Q: What does PET-OMAD-S+D3(BJ) (machine-learned potential) give for MgZnW2O8 (P2) (+1.2% uniaxial strain along [001])?
A: The mean atomic volume is 11 Å³/atom.